Computed values

unsupported ML h-BN, one impact of a neutral 5 eV O atom, incident along the normal, aimed at a point 0.1 Å from the highest B atom, on a line that passes 0.10 Å from B at the top and 1.38 Å from N at the top, slab at 0 K
functional: r2SCAN molecular dynamics
remark: not checked against measurements; one trajectory, not a mean
exit angle of the scattered O from the surface normal: 29 deg
deflection angle of the reflected O from its incoming direction: 151 deg